Computed values

| crystal | symmetry | theory | result |
|---|---|---|---|
| Ti4Pd2Si3Ge | No. 38 | DFT-r2SCAN | mean distance from Ge to its 9 nearest neighbours 2.605 Å |
| Sc3RhGaAl2SnGe | No. 6 | DFT-r2SCAN | mean distance from Ge to its 9 nearest neighbours 2.790 Å; mean distance from Sn to its 9 nearest neighbours 2.886 Å |
| Sc7SnGeTe2 | Cm | DFT-r2SCAN | mean distance from Ge to its 9 nearest neighbours 2.897 Å; mean distance from Sn to its 9 nearest neighbours 3.011 Å |